compound  case  theory  Y–N distance (center to ligand) [Å]  N–Y–N angle [degrees]
gaseous Y(NH2)2  name: diamidoyttrium  ωB97X-D3(BJ)  2.127  116